DFT results

| crystal | system | method | remark | bond dissociation energy at 0 K [eV] |
|---|---|---|---|---|
| reaction CHBr$_3$(g) → CHBr$_2$(g) + Br(g) | - | CCSD(T)//ωB97X-D3(BJ) | not checked against measurements | 2.52 |
| gas-phase dissociation PhEt → CH2Ph + CH3 | parent molecule: ethylbenzene | CCSD(T)//ωB97X-D3(BJ) | not checked against measurements | 3.31 |